Formula; Space group; System; Theory; Calculated energy band gap [eV]
(100) La4RuIr surface; Cmmm, #65; 18.8 Å thick layer; HSE; 0.00
Sc4IrRh3Pt4Zn4; P-43m, #215; -; PBEsol+DMFT; 0.00